HSE run on ordered Ba0.25Sr0.75NiSi [#107] (remark: without LO-TO splitting) finished: highest zone-center phonon = 354 cm⁻¹
SevenNet-0 (machine-learned potential) run on SrCaI2Br2 [P-1] (remark: without LO-TO splitting) finished: highest zone-center phonon = 167 cm⁻¹